Computed values

crystal; symmetry; system; functional; CBM effective mass [m_0]
O₆Pb₂SnTi; P4/mmm, tetragonal; -; PBE; 0.30
O₃SrZr; Pm-3m, cubic; cell parameters taken from SrTiO₃; LAK; 0.46